Simulation summary

Crystal; Symmetry; Case; Functional; Remark; Result; experiment
PbCd2HfO6; P21/c; -; r²SCAN; -; incompressibility 169 GPa; -
Y3SbTe6; #12; -; r2SCAN+rVV10; -; heat of formation -1.23 eV per atom; -
Sc3InO6; R3; -; TASK; -; calculated min. direct gap minus Eg (TASK mGGA) 0.10 eV; -
Be3Zn2CdHg2Te8; #81; -; r2SCAN+rVV10; -; calculated Eg (direct) 1.52 eV; -
Na2GeO6H6; #148; -; r2SCAN+rVV10; -; volume per atom 8.3 Å^3/atom; -
Mo2NbTe5I(010) surface; #59; -; r²SCAN; -; VBM depth below vacuum 4.81 eV; -
Ta2CaO4; #57; -; HSEsol; -; magnetic moment 0.00 μB/atom; -
Mg3Lu2O6; #15; -; r²SCAN; -; magnetic moment 0.00 μB/atom; -
ZnPtIr2Ti2(111) surface; #65; -; r²SCAN; -; work function φ 4.07 eV; -
ZnInSnN3; Cc; (100) surface; r2SCAN+rVV10; may be polar; γ_surf 1.76 J/m²; -
Al2Mg3BaSi2O10F2; #2; -; r²SCAN; -; calculated E_gap 5.93 eV; -
W2Cs3N5; #164; -; r²SCAN; -; "crystallographic density Dx 4.96 g cm⁻³; ΔE vs. competing phases 81 meV atom⁻¹; cohesive energy 4.77 eV per atom"; -
ZnCo2B2; #65; -; r²SCAN; -; "modulus of elasticity in shear 105 GPa; tensile modulus 260 GPa"; -
ZnPt7; #225; -; r²SCAN; -; incompressibility 255 GPa; -
Ba4N2I; #166; -; r2SCAN+rVV10; -; heat of formation -1.01 eV per atom; -
SnTi3O8; #3; -; r2SCAN+U; -; volume per atom 10.7 Å^3/atom; -
Zr2Sc5B13(100) surface; #6; -; r²SCAN; -; γ_surf 2.45 J/m²; -
InTe; #160; -; the RPA on formation and cohesion (on r2SCAN's orbitals); -; "random-phase-approximation (RPA) formation energy -0.41 eV per atom; E_coh (RPA) 2.75 eV per atom"; InTe (I4/mcm): formation enthalpy = -0.373 eV/atom (298 K)
GaMnO3; #2; -; r²SCAN; -; "largest atomic magnetic moment 3.19 Bohr magnetons; magnetisation μ0M 0.00 T; energy by which FM order is favored over the best competing order -26.5 meV per magnetic atom"; -
GdNaCs2H6; #225; -; r²SCAN; -; volume per atom 20.1 Å^3/atom; -
BiMg2InO6; R3; -; HSE06; -; calculated E_gap 3.02 eV; -
Pr2CuGe6H4; C2/m; -; r²SCAN; -; "crystallographic density Dx 5.89 g cm⁻³; density of states at the Fermi level 0.106 per eV per atom"; -
ordered Mg0.75Hg0.25Se(001) surface; #121; -; r2SCAN+rVV10; -; γ_surf 0.62 J/m²; -
NaOH·H2O; P21/c; -; r2SCAN+rVV10; -; incompressibility 26 GPa; -
Bi4SrS7; #8; -; HSE06; -; calculated E_gap 1.62 eV; -
Cu3RhMg2(0001) surface; #166; -; r²SCAN; on the Mg side of (0001), C next to Mg and Rh, H to Rh; E_ads(dissociated CH4, adjacent fragments, r2SCAN) 0.15 eV; -
Al7BeMgLi3Sb4Te8; #1; -; r2SCAN+rVV10; -; volume per atom 29.1 Å^3/atom; -
Ni4GaSi7; P-43m; interstitial H; PBEsol; -; "H–host binding energy for a single guest atom -1.35 eV; lattice volume expansion due to a single hydrogen interstitial 4.8 Å³; change in total magnetic moment of the cell on adding one H atom 0.00 Bohr magnetons"; -
Nd6Mg20In3; R-3m; -; r²SCAN; -; incompressibility 44 GPa; -
Ti8O15; #2; -; r2SCAN+U; -; calculated E_gap 0.61 eV; -
Sn6TiO8; #82; -; r2SCAN+rVV10; -; "modulus of elasticity in shear 18 GPa; tensile modulus 44 GPa"; -
Ba5Sr2O9; #139; -; HSEsol, of the electrons alone, at long wavelengths; -; "optical refractive index 1.883; birefringence magnitude 0.043"; -